Task: estimate the PBEsol ΔSCF on r2SCAN+rVV10 geometries result for an O atom (in C8H20N2OTa; bonded to H and Ta, and to Hf of the surface) of the adsorbed product of the step O-Ta(NtBu)(NEt2)2* + H2O → O-Ta(NtBu)(NEt2)(OH)* + HNEt2 (earlier: Ta(NtBu)(NEt2)3 binds at O-H and loses NEt2 as HNEt2) on hydroxylated monoclinic HfO2(-111), with 2.3 terminal OH and 2.3 bridging OH per nm² (coverage 0.76 per nm²) (remark: its lab check passed, but had no case like this; the product may have lower forms).
Answer: O 1s BE (vs. E<sub>vac</sub> of the adsorbate-free surface, one-point calibration to experiment) 537.16 eV and oxygen 1s core-electron binding energy shift (ΔCEBE) from the same level in the substrate 1.81 eV

Task: estimate the PBEsol ΔSCF on r2SCAN+rVV10 geometries result for a surface O atom (bonded to Si, and to W of the adsorbate; 0.3 Å below the adsorbate-free surface's top heavy atom) beside the adsorbed product of the step O-WCl4* + BEt3 → O-WEtCl3* + BEt2Cl (earlier: WCl5 binds at O-H and loses Cl as HCl) on α-cristobalite SiO2(101) with 4.9 single silanols per nm² (coverage 0.61 per nm²) (remark: its lab check passed, but had no case like this; the product may have lower forms).
Answer: O 1s BE (vs. E<sub>vac</sub> of the adsorbate-free surface, one-point calibration to experiment) 538.05 eV and oxygen 1s core-electron binding energy shift (ΔCEBE) from the same level in the substrate 0.11 eV